Calculated properties

| compound | space group | method | result |
|---|---|---|---|
| monoclinic Y3Mg2In4 | C2/m | DFT-r2SCAN | ħω_p (intraband, unscreened) 3.58 eV; minimum principal-axis bare plasma energy ħω_p,min 3.24 eV; energy of the lowest-lying plasmon 12.36 eV; solar absorptance at zero transmittance 45 %; visible light transmission (VLT) through a 10 nm film 25 %; width of the photon-energy range with hyperbolic dispersion 0.00 eV |
| orthorhombic ZnBeTe2 | Pmn21 | GW (G₀W₀@r2SCAN) | calculated smallest direct band-gap energy Eg,dir 3.08 eV; renormalisation factor Z at the valence-band maximum 0.79; QP renormalization factor Z_CBM 0.80; calculated band-gap energy (incl. SOC) 2.72 eV; calculated Eg^dir (with SOC) 2.87 eV |
| trigonal NaAgReCl6 | P-31c | r2SCAN+rVV10 | magnetic moment 0.00 μB/atom |
| tetragonal AgAuSn4 | I-4m2 | DFT-r2SCAN | free-carrier plasma frequency 7.24 eV; root-mean-square Fermi velocity 10.6 ×10⁵ m/s; figure of merit ρ0λ 10.2 ×10⁻¹⁶ Ω m²; lowest plasma frequency ωp 7.19 eV; maximum Drude plasma frequency 7.33 eV; ρ0λ along the best axis 9.57 ×10⁻¹⁶ Ω m² |
| tetragonal Ca2NbIr4Ge3 | P-4m2 | DFT-r2SCAN | number of electrons in occupied 4p states per Ge atom 3.0; centre of gravity of the occupied Ge 4p states with respect to the Fermi energy -4.09 eV |
| delta-ZnAu2(CN)4 | C2/c | DFT-r2SCAN | number of electrons in occupied 3d states per Zn atom 9.9; Zn 3d-band center vs. VBM (occupied states) -5.35 eV; number of electrons in occupied 5d states per Au atom 9.5; Au 5d-band center vs. VBM (occupied states) -2.53 eV; number of electrons in occupied 2p states per C atom 2.5; C 2p-band center vs. VBM (occupied states) -3.94 eV |
| monoclinic Sc6Sb5Se | C2/m | DFT-r2SCAN | interband part of Im ε(ω) at a photon energy of 3 eV 13; interband part of Im ε(ω) at a photon energy of 5 eV 6.9 |
| Sr13Y6F43 | R3 | DFT-HSE06 | calculated smallest direct band-gap energy Eg,dir 2.00 eV |